First-principles data

Formula, Symmetry, Functional, Result
orthorhombic MnRuSi, Pnma, r2SCAN meta-GGA, average net Bader charge per Mn atom 0.84 e; average net Bader charge per Ru atom -1.30 e; average net Bader charge per Si atom 0.46 e
triclinic C₁₁H₁₁N₅O₇, P-1, r2SCAN+rVV10, average net Bader charge per C atom 0.41 e; average net Bader charge per H atom 0.13 e; average net Bader charge per O atom -0.60 e; average net Bader charge per N atom -0.34 e
monoclinic K₂Ag₂PbF₆, C2/m, r2SCAN meta-GGA, average net Bader charge per K atom 0.89 e; average net Bader charge per Ag atom 0.70 e; average net Bader charge per Pb atom 1.59 e; average net Bader charge per F atom -0.79 e
monoclinic Ca₂LaCu₄Ga₂, C2/m, r2SCAN meta-GGA, average net Bader charge per Ca atom 1.32 e; average net Bader charge per La atom 1.38 e; average net Bader charge per Cu atom -0.68 e; average net Bader charge per Ga atom -0.64 e
orthorhombic NiP₃O₉, Pccn, r2SCAN+U, average net Bader charge per Ni atom 1.65 e; average net Bader charge per P atom 3.90 e; average net Bader charge per O atom -1.48 e
trigonal Cs₃Ag₂YF₉, P-3m1, r2SCAN meta-GGA, average net Bader charge per Cs atom 0.92 e; average net Bader charge per Ag atom 1.02 e; average net Bader charge per Y atom 2.35 e; average net Bader charge per F atom -0.79 e
rhombohedral KPuBr₆, R-3, r2SCAN+U, average net Bader charge per K atom 0.88 e; average net Bader charge per Pu atom 2.07 e; average net Bader charge per Br atom -0.49 e
orthorhombic SrSc₂Se₄, Cmcm, r2SCAN+rVV10, average net Bader charge per Sr atom 1.51 e; average net Bader charge per Sc atom 1.81 e; average net Bader charge per Se atom -1.28 e